Computed values

formula	space group	case	method	band gap of the paramagnetic state from DMFT [eV]	max. long-lived local moment m_z (DMFT, PM phase) [μ_B]	largest DMFT instantaneous on-site magnetic moment (z component) [μ_B]
Sr₃Fe₂RuO₉	P4/mmm	double counting: following, kelvin: 600	PBEsol+DMFT at 600 K, paramagnetic	0.0	3.6	3.74